Calculated properties

LaO(O<sub>3</sub>) (space group Pmn2<sub>1</sub>, No. 31) by derived from displacements and Berry phases for the dielectric response (r2SCAN+rVV10) → wavenumber of the lowest infrared-active vibration 87 cm⁻¹
Na<sub>14</sub>Cu<sub>7</sub>Ti<sub>5</sub>Sn<sub>2</sub>O<sub>28</sub> (space group P2/m, No. 10) by derived from displacements and Berry phases for the dielectric response (r2SCAN+U) → wavenumber of the lowest infrared-active vibration 58 cm⁻¹
AlCrV2O8 (space group C2/m) by derived from displacements and Berry phases for the dielectric response (r2SCAN+U) → wavenumber of the lowest infrared-active vibration 271 cm⁻¹
FeAlV<sub>2</sub>O<sub>8</sub> (space group P-1, No. 2) by derived from displacements and Berry phases for the dielectric response (r2SCAN+U) → wavenumber of the lowest infrared-active vibration 126 cm⁻¹
Sr<sub>2</sub>Ru<sub>3</sub>O<sub>8</sub> (space group C2/m, No. 12) by derived from displacements and Berry phases for the dielectric response (r2SCAN) → wavenumber of the lowest infrared-active vibration 126 cm⁻¹
Na<sub>6</sub>Cu<sub>3</sub>Ti<sub>2</sub>GeO<sub>12</sub> (space group C2/m, No. 12) by derived from displacements and Berry phases for the dielectric response (r2SCAN) → wavenumber of the lowest infrared-active vibration 133 cm⁻¹
CrWO<sub>5</sub> (space group P4/n, No. 85) by derived from displacements and Berry phases for the dielectric response (r2SCAN+U) → wavenumber of the lowest infrared-active vibration 178 cm⁻¹
MnTi<sub>2</sub>O<sub>6</sub> (space group Pnnm, No. 58) by derived from displacements and Berry phases for the dielectric response (r2SCAN) → wavenumber of the lowest infrared-active vibration 121 cm⁻¹
YCrWO<sub>6</sub> (space group P312, No. 149) by derived from displacements and Berry phases for the dielectric response (r2SCAN) → wavenumber of the lowest infrared-active vibration 123 cm⁻¹
Ca<sub>4</sub>FeAl<sub>5</sub>Si<sub>6</sub>O<sub>24</sub>(OH)<sub>2</sub> (space group Pm, No. 6) by derived from displacements and Berry phases for the dielectric response (r2SCAN+U) → wavenumber of the lowest infrared-active vibration 66 cm⁻¹
CuNb2O6 (space group P21/c) by derived from displacements and Berry phases for the dielectric response (r2SCAN+U) → wavenumber of the lowest infrared-active vibration 118 cm⁻¹
NiWO<sub>4</sub> (nickel tungstate) (space group P-1, No. 2) by derived from displacements and Berry phases for the dielectric response (r2SCAN+U) → wavenumber of the lowest infrared-active vibration 136 cm⁻¹
SrCu2O3 (space group Cmmm) by derived from displacements and Berry phases for the dielectric response (r2SCAN+U+rVV10) → wavenumber of the lowest infrared-active vibration 128 cm⁻¹
CuZnTiO<sub>4</sub> (space group Imma, No. 74) by derived from displacements and Berry phases for the dielectric response (r2SCAN+U) → wavenumber of the lowest infrared-active vibration 82 cm⁻¹
YTiRuO<sub>6</sub> (space group P2<sub>1</sub>/m, No. 11) by derived from displacements and Berry phases for the dielectric response (r2SCAN) → wavenumber of the lowest infrared-active vibration 86 cm⁻¹
CoTa<sub>2</sub>O<sub>6</sub> (cobalt tantalate) (space group P4<sub>2</sub>/mnm, No. 136) by derived from displacements and Berry phases for the dielectric response (r2SCAN+U) → wavenumber of the lowest infrared-active vibration 191 cm⁻¹